β-Si3N4(0001) with 6.0 F and 6.0 NH per nm², Cl atom (bonded to Al; accepting an H bond from N) of intact adsorbed AlMe2Cl, adsorbed at an areal density of 0.67/nm²
functional: PBEsol ΔSCF on r2SCAN+rVV10 geometries
remark: its lab check passed, but had no case like this
core-level Cl 2p3/2 binding energy (from the vacuum level of the adsorbate-free surface, calibrated to one measured line): 204.05 eV

reaction MoCp2Cl2* → Mo(cyclo[CCHCHCHCH])CpCl2* + H* on Mo(110) precovered with 6.8 Cl per nm², cell cross-section 1.75 nm^2
functional: harmonic transition-state theory on optB88-vdW//rev-vdW-DF2
remark: the same calculation in rev-vdW-DF2 missed its lab check on clean surfaces' barriers; any barrier to entering the layer is left out; may be too fast, as any rise to the separated fragments isn't counted
log10 of the reaction probability per collision from the gas (300 °C, if the layer doesn't block it): 0.0

Si3H8* → SiH3SiHSiH3* + H* on Co/Si-terminated CoSi(100) with 1.9 Cp/nm² preadsorbed, cell cross-section 1.56 nm^2
functional: r2SCAN+rVV10//rev-vdW-DF2
remark: not checked against measurements; an adsorbate has partly split; an adsorbed state may be short-lived; it may split as it lands; the slab's lower magnetic state isn't used
reaction energy (each species adsorbed separately): -0.54 eV

amorphous In-Zn oxide (In:Zn = 5:1), O atom (bonded to 2 In and 1 Zn; to 3 In and 1 Zn without the defect; 3.68 Å from the defect) at interstitial H (charge +1; as a hydroxyl; nearest metals Zn at 2.5 Å, Zn at 2.5 Å, In at 2.7 Å, In at 2.7 Å and In at 2.8 Å)
functional: LAK on r2SCAN geometries
remark: such values missed their lab check; a learned potential made the glass
quadrupole coupling C_Q of ¹⁷O: -2.37 MHz